Simulation summary

r2SCAN+U run on Sr2MnGe2O7 (110) (P-42_1m), terminated by GeO over 2 O and, on the other side, terminated by Sr over 2 O finished: mean E_surf = 1.03 J/m², E_CBM − ESS (lowest unoccupied surface state) = 0.40 eV, mean surface stress (fxx + fyy)/2 (tension positive) = -0.1 N/m
DFT-r2SCAN run on orthorhombic Ag2SO4 (010), terminated by 2 O over Ag, from the bulk band edges finished: VBM depth below vacuum = 6.37 eV